Simulation summary

| formula | space group | system | theory | remark | result |
|---|---|---|---|---|---|
| indium phosphide (InP) | No. 216 | silicon on a phosphorus site at a coherent twin boundary (CTB) on (111), rotational twin, q = -1, referenced to the corresponding bulk site on the polar fault's low-energy side | r2SCAN (VASP) | not checked against measurements; uncertain by about 0.005 eV from the potential step across the fault | site energy at 1.3 Å from the fault center toward the cation face (hexagonal stacking) 0.022 eV; site energy at 2.1 Å from the fault center toward the anion face (cubic stacking) 0.007 eV; site energy at 4.7 Å from the fault center toward the cation face (cubic stacking) 0.015 eV; site energy at 5.6 Å from the fault center toward the anion face (cubic stacking) 0.000 eV |
| aniline adsorbed on dried amorphous SiO2, with strained, exposed Si and 1.4 free OH per nm² | - | undissociated, 0.69 molecules/nm² | r2SCAN+rVV10 | one small patch, and a learned potential made the glass; the surface is metastable, as it has a lower form | net QTAIM charge of the adsorbate 0.08 e; shift in the local vacuum level above the surface upon adsorption -0.93 eV |
| sublimation 1/4 Cu4(C6H15SSi)4(s) → CuC6H15SSi(g) (C6H15SSi has SMILES CC(C)(C)[Si](C)(C)[S-]) | - | P-1 phase, molecular solid, 2 formula units in each primitive cell | r2SCAN+rVV10//rev-vdW-DF2 | the same calculation in rev-vdW-DF2 missed its lab check on differences between like compounds | magnitude of the static lattice energy (vibrations neglected) 274.0 kJ mol⁻¹; approximate solid-to-gas enthalpy change at 298 K (static energy change − 2RT) 269.1 kJ mol⁻¹ |
| IGZO (InGaZnO4) | No. 10 | vacancy–N complex (VO–NO), Ga and Zn ordered in rows, charge 0, spin 1/2, on the O site with 2 Ga and 2 Zn at a mean 1.99 Å and the O site with 2 Ga and 2 Zn at a mean 2.03 Å, about C1 symmetry, nucleus: In with 6 O at 2.16 to 2.24 Å, 4.85 Å from the atom with the most spin | r2SCAN on HSE06 geometries | this charge is never the stable one; the isotropic part lacks core polarization | isotropic hyperfine coupling constant a_iso for ¹¹⁵In 50.2 MHz; axial hyperfine parameter b for indium-115 (with A∥ = a + 2b) 0.49 MHz |
| ferroelectric lithium niobate | No. 161 | Cr at the Li position (CrLi) | r2SCAN with HSE06 band edges | this method missed its lab check on levels | E_ZPL (electron capture, initial charge +3) 3.15 eV; relaxation energy for electron capture in charge state +3 0.98 eV; ⟨ħω⟩ (e⁻ capture, initial q = +3) 76 meV; lower bound on the HR factor for electron capture at charge +3 13.0; classical energy barrier to non-radiative electron capture by the defect in charge state +3 1.19 eV; emission linewidth at 300 K for electron capture by the +3 charge state 0.68 eV |
| monoclinic hafnium oxide | - | Ag at the Hf position (AgHf), each chemical potential set to the energy per atom of the pure element | HSE06 hybrid DFT | a hybrid suits this metal reservoir poorly; not checked against measurements | formation energy in the -3 charge state with the Fermi level at the valence band maximum 20.01 eV |
| H-covered Si(111) | - | reaction SnCl4(g) + H* → SnCl3* + HCl(g) (exchange with a surface group; the two bonds swap partners) at a surface Si atom, 1.15 nm² cell | transition-state theory on HSE06-D3(BJ)//r2SCAN+rVV10 with a ωB97M-V cluster correction | not checked against measurements; other bonds change too | lg(k/s⁻¹) for passage over the barrier from the adsorbed state at 800 °C 3.6; lg(k/s⁻¹) for passage over the barrier from the adsorbed state at 1000 °C 5.0 |
| SiO2 on Si(001) (model 2) | - | Si dangling bond (backed by three Si, a centre of the Pb family) near the interface, 1.2 Å into the Si from interface 2, total charge 0, reaction: Si• + H2 → Si-H + H | HSE06 hybrid DFT | one path at one site in one model; the released atom ends up bonded, not free; this method missed its lab check | ETS − EIS 0.47 eV; Ea,rev 0.60 eV; energy difference between final and initial states, E_f − Ei -0.13 eV |
| Zr-doped m-HfO2 (P21/c, 75% of cation sites) with layer-by-layer dopant filling of adjacent cation planes normal to the polar phase's c axis | - | no applied stress or strain, modeled with a Zr24Hf8O64 cell | r2SCAN meta-GGA | - | smallest pseudocubic lattice constant 5.145 Å; intermediate pseudocubic lattice constant 5.211 Å; longest pseudocubic lattice constant 5.325 Å |
| fivefold site of GaF3(01-12) | - | ligand transfer F* + SiHCl(CH3)2 → Cl* + SiHF(CH3)2, which hands Cl to a top Ga atom (originally bonded to 5 F), periodic surface cell, 2.01 nm² in area | r2SCAN+rVV10 | not checked against measurements; the ligand ends on another atom | overall reaction energy, separated reactants to separated products -0.60 eV; ΔE_des of the gaseous product 0.80 eV |
| L12 Al3Sc Σ5 (210)[001] symmetric tilt boundary with S replacing Sc | - | 0.89 solutes per nm² of boundary | r2SCAN meta-GGA | - | nearest-neighbour S–Al spacing (minimum) 2.53 Å; nearest-neighbour S–Sc spacing (minimum) 2.76 Å; grain boundary expansion relative to the clean boundary, measured along the boundary normal 0.03 Å |
| gaseous Al(NMe2)2 | - | name: bis(dimethylamido)aluminium | ωB97X-D3(BJ) | - | net atomic charge of aluminum in the Hirshfeld scheme 0.38 e; Hirshfeld group charge per coordinated dimethylamide -0.19 e; Hirshfeld Nα − Nβ for the Al atom 0.81; Hirshfeld (stockholder) spin population of each dimethylamido moiety 0.09 |
| bare CuO(111) surface | - | top Cu atom (originally bonded to 3 O) carrying 1 acac (the surface has 1 H on its O atoms), periodic surface cell, 1.39 nm² in area | r2SCAN+rVV10 | r2SCAN+rVV10 distorts this crystal's cell | atoms-in-molecules (AIM) Bader charge of Cu 1.15 e; total ligand charge from Bader analysis -0.66 e; outward atomic displacement of Cu 0.08 Å; shortest bond length between the Cu atom and the surface 1.92 Å; number of bonds anchoring the copper atom to the surface that remain 3 |
| wurtzite beryllium oxide | - | Hf at the Be position (HfBe), each chemical potential set to the energy per atom of the pure element | rev-vdW-DF2 with HSE06 band edges | not converged with the cell's size; an unsure finite-size correction; not checked against measurements | midgap formation energy 5.50 eV; most stable charge state with the Fermi level at midgap 2 e |
| (0001)-oriented wurtzite Al0.67Sc0.33N between shorted (111)-oriented gold electrodes | - | film: 8 cation layers, single domain, alloy ordering: zigzag minority-cation chains, electrodes: FCC Au strained to film, interfaces: abrupt | PBEsol with a finer k-mesh on r2SCAN+rVV10 geometries | the same calculation in HSE06 missed its lab check; an electrode reconstructed | EC − EF at the interface that the polarisation points away from 1.77 eV; electron injection barrier at the electrode to which the polarization points 1.12 eV; hole SBH at the interface on the tail side of the polarization vector 0.81 eV; hole injection barrier at the electrode to which the polarization points 1.46 eV |
| amorphous In-Ga-O with In:Ga = 1:2 | - | Ga atom (bonded to 4 O at 1.82 to 1.85 Å), quenched structure 1, no defects | LAK on r2SCAN geometries | such values missed their lab check; a learned potential made the glass | ⁷¹Ga C_Q 19.8 MHz |
| beta-gallium oxide | - | As at the O position (AsO), charge 0, spin 1/2, on the O site with 3 Ga at a mean 1.91 Å, about Cs symmetry, nucleus: As with 3 Ga at 2.26 to 2.34 Å, part of the defect and with the most spin | HSE06 hybrid DFT | this charge is never the stable one; the isotropic part lacks core polarization; in a test radical the isotropic part was over 25% off the all-electron value | isotropic part of the ⁷⁵As hyperfine interaction 272 MHz; ⁷⁵As dipolar hyperfine coupling A_dip (A∥ = A_iso + 2A_dip) 230 MHz |
| Hf0.5Zr0.5O2 in the polar orthorhombic Pca2_1 structure doped with Si at 6.25% of cation sites and containing uncompensated O vacancies at 3.12% of O sites | - | zero stress, single Hf15Zr15Si2O62 SQS cell, homogeneous polarization switching with polar and spacer layers interchanged | DFT-LDA | not checked against measurements; the polar phase is strongly distorted | ferroelectric switching energy barrier 33.9 meV per formula unit; ΔE between final and initial polarization states, E_final − E_initial, with dopants kept on their original sites 21.7 meV per formula unit; spontaneous polarisation along c, taken as half the switched charge 40.9 μC cm⁻² |
| gas-phase reaction AsCl2(SH) → AsCl2 + SH | - | - | ωB97M(2)//PBE0-D3(BJ) | not checked against measurements | bond dissociation enthalpy at 298 K 246.4 kJ mol⁻¹ |
| amorphous In-Ga-Zn oxide (In:Ga:Zn = 5:1:6) | - | In atom (bonded to 6 O at 2.12 to 2.41 Å), defect-free, quenched sample 4 | LAK on r2SCAN geometries | such values missed their lab check, which had only other elements; a learned potential made the glass | C_Q (e²qQ/h) of ¹¹⁵In -132 MHz |
| P42/nmc-phase Hf0.5Zr0.5O2 with 6.25% Y and 6.25% Gd cation substitution, compensated by vacancies on 3.12% of the O sites | - | fully relaxed Hf14Zr14Y2Gd2O62 supercell, one special quasi-random structure | DFT-LDA | not checked against measurements; the tetragonal cell is distorted, and is tetragonal only on average; nearer to cubic than to tetragonal; 4f levels left out | calculated electronic band gap (counting any defect levels) 3.94 eV |
| amorphous TiO2 with 4.1 OH/nm² | - | reaction O-H* + Ti(NMe2)4 → O-Ti(NMe2)3* + HNMe2 (Ti(NMe2)4 = tetrakis(dimethylamido)titanium) at a full inhibitor layer of butanethiol (bound by BuSH + OH* → C4H9S* + H2O; 2.7 per nm²), less one molecule per cell,, 1.46 nm² of surface per supercell | rev-vdW-DF2//r2SCAN+rVV10 | not checked against measurements; one patch of a glass that a learned potential made | ETS − E(separated reactants) -0.94 eV; ΔE‡ (from the adsorbed state) 0.39 eV; reaction energy with the products still adsorbed, referenced to the separated reactants -1.87 eV; overall reaction energy, separated reactants to separated products -1.40 eV |
| second transition state in the aqueous cleavage of the Si-O bond of SiF2-O in the ring SiF2O(SiH2O)4 (a cluster model of SiO2) by acid hydrolysis with H3O⁺ | - | 3 further explicit waters, etchant at 1 mol/L, associative path; at this point: H transfer | B3LYP-D4/C-PCM | - | length of the Si–O bond to the leaving group 1.816 Å; imaginary frequency magnitude 402 cm^-1 |
| gas-phase reaction Hf(OMe)4(PMe3) → Hf(OMe)4 + PMe3 | - | - | a collision-limit estimate on CCSD(T)//PBE0-D3(BJ) | not checked against measurements; at the collision or kT/h limit | log10 k∞ (s⁻¹), upper bound, 300 °C 13.1 |